Calculations on GaAl4As5 (space group No. 44) with DFT-LDA (remark: doubtful) yield an electron effective mass of 0.31 m_e.

Calculations on HfTiZr2O8 (space group I-42m) (-1.5% uniaxial strain along [001]) with r2SCAN meta-GGA yield an electron effective mass of 2.88 m_e.